Simulation summary

crystal, space group, system, theory, remark, result
hcp Os, -, -, r2SCAN meta-GGA, doubtful, density of states N(E) averaged over approximately E_F ± 0.4 eV 0.554 states/eV per atom
Al3NbPd6Ta2, "Cmmm, no. 65", -, HSE06 hybrid DFT, -, density of states N(E) averaged over approximately E_F ± 0.4 eV 0.475 states/eV per atom; highest Gamma-point phonon wavenumber of the calculated cell 329.2 1/cm; mixing energy relative to NbPd2Al and TaPd2Al in the P4/mmm structure -2.349 meV atom⁻¹
As2BaCoIr, "F222, no. 22", -, HSE06 hybrid DFT, -, density of states N(E) averaged over approximately E_F ± 0.4 eV 0.365 states/eV per atom; mixing energy relative to BaIr2As2 and BaCo2As2 in the I4/mmm structure -4.093 meV atom⁻¹
Ca3Hf3P4Sb2, "P-1, no. 2", -, WC, -, density of states N(E) averaged over approximately E_F ± 0.4 eV 0.228 states/eV per atom
TiSSe, Pmn21, -, r²SCAN+rVV10, -, density of states N(E) averaged over approximately E_F ± 0.4 eV 0.248 states/eV per atom
Cu2MgSc, "Immm, no. 71", -, r2SCAN meta-GGA, -, density of states N(E) averaged over approximately E_F ± 0.4 eV 0.596 states/eV per atom
AuHfPt2, "I4/mmm, no. 139", -, DFT (PBEsol), -, density of states N(E) averaged over approximately E_F ± 0.4 eV 0.291 states/eV per atom; highest Gamma-point phonon wavenumber of the calculated cell 170.6 1/cm
CdIn2Pd9, "P-3m1, no. 164", -, HSE06 hybrid DFT, -, density of states N(E) averaged over approximately E_F ± 0.4 eV 0.575 states/eV per atom
Cu5Nb6Rh, "C2/m, no. 12", -, DFT (PBEsol), -, density of states N(E) averaged over approximately E_F ± 0.4 eV 0.747 states/eV per atom; highest Gamma-point phonon wavenumber of the calculated cell 279.1 1/cm; mixing energy relative to NbRh and NbCu in the P2/m structure -5.131 meV atom⁻¹
Ca5NbO6, C2/m, +2.4% uniaxial strain along [100], optB86b-vdW, -, density of states N(E) averaged over approximately E_F ± 0.4 eV 0.488 states/eV per atom
pyrite-type CoTe2, -, -, vdW-DF-cx, -, density of states N(E) averaged over approximately E_F ± 0.4 eV 0.713 states/eV per atom
Ca2AlSn3Ge4, Cm, -, r2SCAN meta-GGA, -, density of states N(E) averaged over approximately E_F ± 0.4 eV 0.199 states/eV per atom; highest Gamma-point phonon wavenumber of the calculated cell 249.3 1/cm
S7SeTa2W2, "P3m1, no. 156", -, HSE06+D3(BJ), -, density of states N(E) averaged over approximately E_F ± 0.4 eV 0.274 states/eV per atom
CrSe2, "Pa-3, no. 205", -, HSE06 hybrid DFT, -, density of states N(E) averaged over approximately E_F ± 0.4 eV 0.243 states/eV per atom; degree of spin polarisation around E_F 57.27 %; largest local magnetic moment (spin contribution) 2.982 Bohr magnetons
As3La4Pt4Sb, "Imm2, no. 44", -, r2SCAN meta-GGA, -, density of states N(E) averaged over approximately E_F ± 0.4 eV 0.341 states/eV per atom; highest Gamma-point phonon wavenumber of the calculated cell 223.5 1/cm
Co2FeMn, "P4/mmm, no. 123", -, r2SCAN meta-GGA, -, density of states N(E) averaged over approximately E_F ± 0.4 eV 0.523 states/eV per atom; degree of spin polarisation around E_F 19.85 %; highest Gamma-point phonon wavenumber of the calculated cell 327.1 1/cm; largest local magnetic moment (spin contribution) 3.171 Bohr magnetons
Au2SrYZn2, "C2/m, no. 12", -, AM05, -, density of states N(E) averaged over approximately E_F ± 0.4 eV 0.647 states/eV per atom
Sc5FePo6, P-31m, -, DFT (PBEsol), not the ground state, density of states N(E) averaged over approximately E_F ± 0.4 eV 0.874 states/eV per atom; degree of spin polarisation around E_F -22.76 %; G_Hill 25.33 GPa; aggregate Young's modulus Y (VRH) 66.58 GPa; elastic constant C11 76.77 GPa; elastic constant C12 39.34 GPa
Ir6Zn3Al2Ga, Immm, -, r²SCAN+SOC, -, density of states N(E) averaged over approximately E_F ± 0.4 eV 0.311 states/eV per atom
Au3Ga3S3SeTe2, "P31m, no. 157", -, HSE06+D3(BJ), -, density of states N(E) averaged over approximately E_F ± 0.4 eV 0.295 states/eV per atom
Hf3Pd2Si4Ta, "Cm, no. 8", -, optB88-vdW, -, density of states N(E) averaged over approximately E_F ± 0.4 eV 0.488 states/eV per atom
Au6GaHf3Zn2, "Immm, no. 71", -, r2SCAN meta-GGA, -, density of states N(E) averaged over approximately E_F ± 0.4 eV 0.309 states/eV per atom
1T-NbSe2, -, -, HSE06+D3(BJ), -, density of states N(E) averaged over approximately E_F ± 0.4 eV 0.432 states/eV per atom
Hf2ZrTi3Al6, C2/m, -, DFT (PBEsol), -, density of states N(E) averaged over approximately E_F ± 0.4 eV 0.812 states/eV per atom; G_Hill 65.97 GPa; aggregate Young's modulus Y (VRH) 166.6 GPa; highest Gamma-point phonon wavenumber of the calculated cell 317.6 1/cm; mixing energy relative to HfTiAl2 and ZrTiAl2 in the P4/mmm structure 0.126 meV atom⁻¹; VRH Poisson's ratio 0.262